DFT results

DFT-PBEsol run on Zr2CAl MAX phase finished: volume = 17 Å³/atom
DFT-PBEsol run on ZrRuN2 (space group P3m1), at 10 GPa finished: volume = 11 Å³/atom
DFT-PBEsol run on IrCo3GeSi3 (space group R3), 10 GPa finished: volume = 11 Å³/atom
DFT-PBEsol run on LuAl3 (space group P63/mmc) finished: volume = 18 Å³/atom